Calculated properties

Lu2Sc2Si3 (P-6m2, #187), at 6 GPa
functional: DFT-PBEsol
volume strain ε_V: -7.317 %

Li2MgSb2O7 (I4/mmm, #139), at 9 GPa
functional: DFT-PBE
volume strain ε_V: -8.192 %